DFT results

formula & case & method & remark & log10 of the uptake rate on Ru(0001) over that on SiO2 (150 °C) \\
\hline
clean ruthenium (0001) versus OH-terminated amorphous SiO$_2$ (4.1 OH/nm²) & initial uptake of (2,4-dimethylpentadienyl)(ethylcyclopentadienyl)ruthenium after the inhibitor acetic acid (100 Pa; a layer with a one-molecule gap in each cell wherever it stays), precursor partial pressure 10 Pa & transition-state theory on rev-vdW-DF2//r2SCAN+rVV10 (no better than guessing on published processes) & this method missed its lab check on sticking probabilities; first steps on ideal surfaces, not a film's selectivity; one patch of a glass that a learned potential made; the slab has a lower form; this approach missed its lab check on selectivity; uptake on Ru(0001) is rough; uptake on SiO2 may be too low & -5.2 \\